cubic PbF2, temperature: 300, carriers: electrons, doping: 19 | r2SCAN meta-GGA | mobility of electrons at 300 K by AMSET along the second-best axis 7 cm²/(V s) | share of polar phonons in the pure crystal's scattering of electrons at 300 K 97 % | rate at which polar phonons scatter electrons in the pure crystal at 300 K 284.1 per ps | mobility with 10¹⁹ electrons per cm³ at 300 K by AMSET 16 cm²/(V s) | conductivity with 10¹⁹ electrons per cm³ at 300 K by AMSET 25 S/cm | peak power factor with electrons at 300 K by AMSET along the best axis 21.8 μW/(cm K²)
Au4 Ca3 Sc1 (space group Im-3m, no. 229) | r2SCAN meta-GGA | energy of formation -0.80 eV per atom
B2 Hf1 Ta1 (013) surface (space group Amm2, no. 38) | r2SCAN meta-GGA | surface energy 3.11 J/m²
shandite-type Pd3Tl2S2 | r2SCAN meta-GGA | density 9.30 g/cm³ | energy above competing phases -20 meV/atom | cohesive energy 3.62 eV/atom | states at Fermi level 0.49 per eV per atom
Cs6 F16 Ni5 (space group Cmce, no. 64) | r²SCAN+DMFT at 600 K, paramagnetic | largest instantaneous local moment along one axis by DMFT 1.95 μB | paramagnet's largest lasting local moment along one axis by DMFT 1.94 μB | gap of the paramagnet by DMFT 7.95 eV
C3 Hg2 Ti5 (space group R-3m, no. 166) | r2SCAN meta-GGA | density 8.14 g/cm³ | energy above competing phases -14 meV/atom | cohesive energy 5.48 eV/atom | states at Fermi level 0.37 per eV per atom
CdSnP2 chalcopyrite | r²SCAN+rVV10 | theoretical least direct gap 0.81 eV [observed: band gap 1.17 eV (chalcopyrite, direct, lowest interband transition A)]
Al5 As3 Se3 (space group Pmm2, no. 25) | r²SCAN+rVV10 | net moment 0.00 μB per atom
fluorite CdF2 | r2SCAN meta-GGA | relative energy of the rutile form 47 meV per atom
SrAg9Al2 (space group I41/amd), (111) surface | r2SCAN meta-GGA | surface energy 0.99 J/m²
As4 Ni4 Ti3 (space group Immm, no. 71) | r2SCAN meta-GGA (remark: the magnetic order is undecided) | largest atomic moment 0.19 μB | magnetisation 0.05 T | size of the spin polarisation at Fermi level 6 % | lead of parallel spins over the best other order 1 meV per magnetic atom
Al1 Si1 Zr2 (space group Amm2, no. 38) | r2SCAN meta-GGA | density 5.25 g/cm³ | energy above competing phases 24 meV/atom | cohesive energy 5.69 eV/atom | states at Fermi level 0.48 per eV per atom
Ge3 Ir2 (10-14) surface (space group R-3c, no. 167) | r2SCAN meta-GGA | surface energy 1.14 J/m²
Ni3 Rh1 (space group P63/mmc, no. 194) | r2SCAN meta-GGA | net moment 0.85 μB per atom
MgHg2Cd2Te5 (space group I-4m2) | r²SCAN+rVV10 | density 6.22 g/cm³ | energy above competing phases 4 meV/atom | cohesive energy 2.32 eV/atom
P2 Ti1 (space group Pnma, no. 62), compare: mixture | RPBE against the same mixture relaxed again | energy in RPBE above the mixture of its competing phases -4 meV per atom
O7 P2 Pd2 (space group C2/c, no. 15) | G0W0@HSE06 | least direct gap by G0W0 from HSE06 4.37 eV | excess of the least direct gap over the band gap by G0W0 from HSE06 0.09 eV
K2NaAlO3 (space group C2/m), (11-1) surface | r2SCAN meta-GGA | surface energy 0.45 J/m²
Co1 O3 Tm1 (121) surface (space group Pnma, no. 62), without spin polarization | r²SCAN+U | surface energy 1.90 J/m²
Mn1 Sb1 Zn1 (111) surface (space group P21/m, no. 11) | r2SCAN meta-GGA | work function 4.40 eV
N2 Ti4 Zn1 (space group Cmcm, no. 63) | PBEsol+DMFT at 600 K with a fixed double counting, paramagnetic | paramagnet's gap by DMFT 0.0 eV | mass enhancement by DMFT 1.18 | electronic heat capacity coefficient γ by DMFT, per formula unit 6.7 mJ/(mol K²) | largest instantaneous local moment along one axis by DMFT 1.60 μB | paramagnet's largest lasting local moment along one axis by DMFT 0.11 μB
In8 Na1 (space group I4/mmm, no. 139) | the RPA on formation and cohesion (on r²SCAN's orbitals) | cohesive energy by the RPA 2.35 eV per atom
Al2S3 (space group Cc) | r²SCAN+rVV10 | energy of formation -1.24 eV per atom [observed: Al2S3 (P61): formation enthalpy -172.9 kcal/mol (298 K, combustion microbomb calorimetry)]
CuZn2GaTe4 (space group I-4) | r2SCAN meta-GGA | bulk modulus 52 GPa